Formula  Symmetry  Method  Wavenumber of the lowest-lying optical phonon at the Brillouin zone centre (negative if imaginary) [cm-1]
monoclinic WGe3O8  C2  DFT-LDA  64.23
tetragonal CdBe4Se5  I-4m2  PET-OMat-S (machine-learned potential)  50.38